1. wurtzite GaN in P6$_{3}$mc, Be–P defect pair (Be$_{Ga}$–P$_{N}$), charge 0, spin 1/2, about Cs symmetry, nucleus: Ga with 3 N at 1.92 to 1.94 Å and 1 P at 2.24 Å, 2.24 Å from the atom with the most spin, mean of 2 alike: hybrid DFT (HSE06) (remark: the isotropic part lacks core polarization) ⁶⁹Ga principal hyperfine coupling constant (smallest in magnitude) -29.8 MHz, middle principal value of A(⁶⁹Ga) by magnitude -43.0 MHz, largest-magnitude principal value of the ⁶⁹Ga hyperfine tensor -44.3 MHz
2. β-Ga$_{2}$O$_{3}$ in C2/m, Si–Zn defect pair (Si$_{Ga}$–Zn$_{Ga}$), charge +1, spin 1/2, on the Ga site with 4 O at a mean 1.84 Å and the Ga site with 4 O at a mean 1.84 Å, about C1 symmetry, nucleus: Ga with 6 O at 1.93 to 2.07 Å, 2.03 Å from the atom with the most spin: hybrid DFT (HSE06) (remark: the isotropic part lacks core polarization) ⁶⁹Ga principal hyperfine coupling constant (smallest in magnitude) -48.6 MHz, middle principal value of A(⁶⁹Ga) by magnitude -48.9 MHz, largest-magnitude principal value of the ⁶⁹Ga hyperfine tensor -49.3 MHz
3. zinc-blende GaP in F-43m, Cr on Ga's site, charge 0, spin 3/2, about C3v symmetry, nucleus: Ga with 4 P at 2.35 to 2.36 Å, 3.96 Å from the atom with the most spin, mean of 3 alike: hybrid DFT (HSE06) (remark: the isotropic part lacks core polarization) ⁶⁹Ga principal hyperfine coupling constant (smallest in magnitude) 36.1 MHz, middle principal value of A(⁶⁹Ga) by magnitude 36.3 MHz, largest-magnitude principal value of the ⁶⁹Ga hyperfine tensor 42.3 MHz